Formula & Space group & Case & Theory & Remark & Result \\
\hline
clean (110) surface of AlAs & - & reaction Mg (adatom) + Al (top layer) → Mg (top layer) + Al (adatom) (an adatom's exchange into the top layer), lateral cell area of 1.36 nm² & r2SCAN+rVV10 & not checked against measurements; its electronic state is in doubt & ΔE‡ 1.76 eV; reverse barrier 1.23 eV \\
reaction Mo((CH3)3CN)2(N(CH3)2)2(g) + 2 BH3(g) → Mo(s) + 2 BH2N(CH3)2(g) + 8/3 CH3CHCH2(g) + 2 H2(g) + N2(g) & - & - & rev-vdW-DF2 & this method missed its lab check, putting depositions too far uphill & E$_{elec}$(products) − E$_{elec}$(reactants) -0.86 eV; free energy change of the reaction at 200 °C, 1 bar of each gas -4.54 eV; free energy change of the reaction at 300 °C, 1 bar of each gas -5.23 eV; free energy change of the reaction at 400 °C, 1 bar of each gas -5.91 eV \\
single adatom of Ru on Cu(100) with one quarter of its top-layer sites taken by Co & - & - & RPBE & the same calculation in r2SCAN+rVV10 missed its lab check on metal adatoms; the added element's arrangement is assumed & adatom adsorption energy E$_{ads}$ (gas-phase atom as zero, negative if bound) -3.905 eV \\
methylated amorphous SiO2 (a model of SiOCH), with 2.8 Si-CH3 and 1.4 OH per nm² & - & reaction O-H* + MoCl5 → O-MoCl4* + HCl at a full inhibitor layer of (dimethylamino)trimethylsilane (bound by SiMe3(NMe2) + H* → SiC3H9* + C2H7N; 0.7 per nm²), 1.45 nm² cell & r2SCAN+rVV10 & one patch of a glass that a learned potential made; the slab may have a lower form & Bader charge on the reacting O atom in the transition state -1.35 e; Bader charge on the reacting H atom in the transition state 0.51 e; Bader charge on the reacting Mo atom in the transition state 2.18 e; Bader charge on the reacting Cl atom in the transition state -0.47 e \\
hydroxylated monoclinic ZrO$_2$(-111) with 4.5 bridging OH nm⁻² & - & (cyclopentadienyl)trimethoxohafnium adsorbed, slab cell with a surface area of 1.33 nm² & HSE06-D3(BJ)//r2SCAN+rVV10 & not checked against measurements; includes a rearrangement of the surface & E$_{ads}$ of the molecule (negative = bound) -3.74 eV \\
LaNi$_2$Al$_3$ & Cmcm, no. 63 & r²SCAN geometry, cell setting with c < b < a & PBEsol + Boltzmann transport with a constant relaxation time & the same calculation in r2SCAN missed its lab check on Hall coefficients for a constant mean free path; the mean Hall coefficient's sign depends on the scattering that is assumed & ordinary Hall coefficient for B ∥ a and ω$_{cτ}$ ≪ 1 at 295 K (R$_H$ < 0 for electrons) 4.29 ×10⁻¹⁰ m³/C; ordinary R$_H$ at 295 K (H ∥ b, low-field limit, negative if electron-like) 3.80 ×10⁻¹⁰ m³/C; ordinary part of the weak-field Hall coefficient at 295 K for H//c (R$_H$ < 0 if electron-like) -5.05 ×10⁻¹⁰ m³/C; direction-averaged initial slope dρ_H/dB of the ordinary Hall resistivity at 295 K (negative if electron-like) 1.01 ×10⁻¹⁰ m³/C \\
cobalt disilicide & Fm-3m, no. 225 & Si randomly substituted for Co, 12.1 defects per 100 lattice sites, i.e. 36% of the Co sublattice, static lattice, directionally averaged & PBEsol + Kubo-Greenwood & not checked against measurements; a cell changed shape, which a film might not allow & residual electrical resistivity 132 micro-ohm cm; residual electrical resistivity normalized by defect concentration 11 μΩ cm per % of sites \\
BH* dissociation to B* and H* on the W(110) surface & - & - & harmonic transition-state theory on RPBE//rev-vdW-DF2 & - & log10(k$_1$/s⁻¹), forward step, T = 200 °C 7.0; log10(k$_1$/s⁻¹), forward step, T = 300 °C 8.0; log10(k$_1$/s⁻¹), forward step, T = 400 °C 8.7; log10 of the reverse rate constant in s⁻¹ at 300 °C, per site at unit coverages 8.6 \\
gaseous Ru(allyl)2(CO) & - & name: bis(allyl)(carbonyl)ruthenium & ωB97M-V//ωB97X-D3(BJ) & - & Ru(4d) character of the attached electron's orbital at the anion's equilibrium geometry 54 %; C(2p) character of the attached electron's orbital at the anion's equilibrium geometry 18 %; C(2s) character of the attached electron's orbital at the anion's equilibrium geometry 14 %; contribution from outside the free atoms' occupied shells to the extra electron's orbital in the optimised anion 10 %; RMS radius of the excess-electron orbital in the relaxed anion 1.8 angstrom \\
boron-doped tetragonal Hf$_{0.5}$Zr$_{0.5}$O$_2$ (space group P42/nmc) with B on 6.25% of its cation sites and compensating vacancies on 1.56% of its O sites & - & zero pressure, one Hf$_{15}$Zr$_{15}$B$_2$O$_{63}$ SQS & r2SCAN+rVV10 & the tetragonal cell is distorted, and is tetragonal only on average & ECN of B 3.0; average bond length of B 1.395 angstrom; ECN of Hf 6.7; average bond length of Hf 2.133 angstrom; ECN of Zr 6.5; average bond length of Zr 2.135 angstrom \\
amorphous indium zinc oxide with an atomic In:Zn ratio of 5:1 & - & O atom (bonded to 3 In; 2.99 Å from the defect) at interstitial H (charge -1; as a hydroxyl; nearest metals In at 2.4 Å, In at 2.7 Å, In at 2.7 Å, In at 2.7 Å and In at 2.8 Å) & DFT-r2SCAN & not checked against measurements; a learned potential made the glass; it may ionize in a larger cell; metals trap two of the electrons, and in HSE06 such forms are almost never as stable as charge +1; without the cell's charged background, about 0.2 eV higher per unit of positive charge; with the core hole its sign may differ & initial-state O 1s binding energy relative to the average for oxygen in the defect-free film -0.20 eV; initial-state oxygen 1s core-electron binding energy minus that of the same atom without the defect -0.21 eV \\
wurtzite GaN & - & (0001) film at +3% biaxial strain, single domain & DFT (LDA) & not checked against measurements & e$_{33}$ 1.15 C/m2; e$_{31}$ -0.18 C/m2; e$_{15}$ -0.17 C/m2; effective piezoelectric stress coefficient e$_{31}$,f of a clamped film -0.47 C/m2 \\
reaction Rh(Me-amd)(CO)2(g) + 13/2 H2O2(g) → Rh(s) + 4 CO2(g) + 2 HCN(g) + 3 H2(g) + 7 H2O(g) & - & Me-amd: N,N'-dimethylacetamidinate & r2SCAN+rVV10//rev-vdW-DF2 & this method missed its lab check, putting depositions too far uphill & E$_{elec}$(products) − E$_{elec}$(reactants) -17.51 eV; free energy change of the reaction at 200 °C, 1 bar of each gas -23.57 eV; free energy change of the reaction at 300 °C, 1 bar of each gas -24.66 eV; free energy change of the reaction at 400 °C, 1 bar of each gas -25.73 eV \\
orthorhombic Hf0.5Zr0.5O2(100) on amorphous SiO2 & - & Hf atom (bonded to 6 O at 1.99 to 2.30 Å and 1 Hf at 3.52 Å; 2.1 Å from the defect's centre; 4.0 Å into the orthorhombic Hf0.5Zr0.5O2 from the interface) at an O vacancy (charge -2; 5.7 Å into the orthorhombic Hf0.5Zr0.5O2 from the interface) in a stack & HSE06 ΔSCF & atoms' shifts narrowly missed their lab check; one small model of the interface; the alloy is an ordered stand-in; the frozen core made Hf's shifts 21% too large in test molecules & core-level Hf 4f binding-energy shift (relative to the mean line inside the orthorhombic Hf0.5Zr0.5O2 without the defect) -1.58 eV \\
the aqueous cleavage of the Si-Si bond of SiH(SiH3)2-SiH3 (a cluster model of silicon) by acid hydrolysis with H3O⁺ & - & 3 further explicit waters, etchant at 1 mol/L, direct path with no adduct & LC-ωPBE-D3(BJ)/SMD//B3LYP-D4 & this method missed its lab check; probably too high, as the hydronium must stay beside the bond & Gibbs free energy barrier at 25 °C (largest rise from the reactants or any preceding minimum) 198.7 kJ/mol; common logarithm of the transition-state theory (TST) rate per bond per second in 1 molar etchant at 25 °C -22.0 \\
one H2 molecule on free-standing monolayer h-BN with a ten-atom hole (two fused rings) whose 8 rim atoms each carry one H & - & the relaxed defect's two sides differ, and one is called the upper & RPBE-D3(0) on r2SCAN+rVV10 geometries & r2SCAN+rVV10 missed its lab check on the few such cases measured; partly strain, at r2SCAN+rVV10's lattice constant & barrier to pass through the sheet from its physisorption well on the upper side 0.042 eV \\
reaction Ru(acac)3* → Ru(CH3C(O)CC(CH3)O)(acac)2* + H* on Al-terminated RuAl(100) & - & acac: acetylacetonate & RPBE//rev-vdW-DF2 & this method puts whole depositions too far uphill; close to its periodic image, so may depend on the cell's size & ΔE$_r$ (each adsorbed species calculated separately) -1.74 eV \\
a-InGaZnO$_4$ obtained at a quenching rate of 3 K ps⁻¹ & - & O atom (bonded to 2 In, 1 Ga and 1 Zn at 1.97 to 2.26 Å), quenched structure 1, no defects & r2SCAN with semicore states & such values missed their lab check; a learned potential made the glass & NQCC C_Q for ¹⁷O 1.67 MHz \\
gaseous GaCl2(StBu) & - & name: (tert-butanethiolato)dichlorogallium & ωB97M-V//ωB97X-D3(BJ) & not checked against measurements & first vertical ionization energy 9.51 eV; IE_ad 9.05 eV; adiabatic EA 1.47 eV; E(neutral) − E(anion) at the anion's equilibrium geometry 2.69 eV \\
NiSi2 & Fm-3m & Co on Si's site & DFT-r2SCAN & the real crystal may never be dilute in its defects; its electronic state is unsure & point-defect relaxation volume from a 192-site supercell calculation -8.3 Å³; nearest defect atom–Si distance 2.49 angstrom; Bader net charge of the cobalt atom forming the defect -0.09 e \\
Ru (0001), bare & - & reaction Ru(tmm)(CO)3 → Ru(tmm)(CO)2* + CO* (Ru(tmm)(CO)3 = tricarbonyl(trimethylenemethane)ruthenium) at a full inhibitor layer of (dimethylamino)trimethylsilane (bound by SiMe3(NMe2) → SiC5H14N* + ½ H2; 1.9 per nm²), in-plane cell area 1.57 nm², pressure of the gas 10 Pa & transition-state theory on r2SCAN+rVV10 & not checked against measurements; from a constrained structure, not a true saddle; the inhibitors move aside, over an unknown barrier; the top may be a constrained point on the way into the layer; with estimated vibrations & Arrhenius activation energy of the reaction from the adsorbed state at 250 °C 0.79 eV; log10 of the frequency factor for reaction of the adsorbed molecule in s⁻¹ at 250 °C 12.1; log10(k/s⁻¹) from the adsorbed state at 250 °C 4.5; common logarithm of the rate coefficient for the reverse process (per second) at 250 °C -21.6; log10 of the reaction probability per surface collision at 250 °C -12.9 \\
aqueous-phase deprotonation step [RuO$_2$F(OH)(H$_2$O)] → [RuO$_2$F(OH)$_2$]⁻ + H⁺ & - & - & r2SCAN-D4/SMD//B3LYP-D4 with 12 explicit outer waters & the same calculation in ωB97M-V/SMD missed its lab check; the method's mean absolute error on like measurements is 2.6 log units; a closed shell was kept, though an open one is lower & pKa value at 25 °C 2.3 \\
(31-43) twin boundary of hexagonal close-packed Hf & - & - & DFT-r2SCAN & may depend on the cell's size; the boundary is a wide layer & r$_{void}$,max (void center to nearest nucleus) 2.24 angstrom \\
reaction HF* → F* + H* on Si/Ti-terminated C54-TiSi2(131) (axes a < b < c) & - & - & RPBE//rev-vdW-DF2 & not checked against measurements & ΔE$_r$ (each adsorbed species calculated separately) -1.37 eV \\